First-principles data

MACE-MPA-0 (machine-learned potential) run on Nb₃HfS₆ (R3̄, #148) finished: lowest zone-center optical phonon frequency (negative if imaginary) = 53.72 cm^-1
r2SCAN run on Cu₂TlCsBr₃Cl (P1, #1), ε_biax = +1.2% in the (001) plane finished: lowest zone-center optical phonon frequency (negative if imaginary) = 19.70 cm^-1, mean electronic dielectric constant ε∞ = 3.386, direction-averaged n(0) = 1.840
rVV10 run on Ti₃S₂Se₄ (P3m1, #156), in the Zr₃S₂Se₄ lattice finished: lowest zone-center optical phonon frequency (negative if imaginary) = -74.85 cm^-1
rVV10 run on Zr₃S₅Se (R3, #146) finished: lowest zone-center optical phonon frequency (negative if imaginary) = 59.36 cm^-1
HISS run on ordered PbSe₀.₅Te₀.₅ (P4/nmm, #129), ε_biax = +1.6% in the (001) plane finished: lowest zone-center optical phonon frequency (negative if imaginary) = -59.78 cm^-1
r2SCAN run on AlYSc₂N₄ (P4mm, #99) finished: lowest zone-center optical phonon frequency (negative if imaginary) = -220.8 cm^-1
r2SCAN run on ordered Cd₀.₅Zn₀.₅Te (P4̄m2, #115) finished: lowest zone-center optical phonon frequency (negative if imaginary) = 32.67 cm^-1
r2SCAN run on VGaO₄ (I4₁/a, #88) finished: lowest zone-center optical phonon frequency (negative if imaginary) = 67.33 cm^-1, mean electronic dielectric constant ε∞ = 4.031, direction-averaged n(0) = 2.008, birefringence n∥ − n⊥ relative to the optic axis = -0.345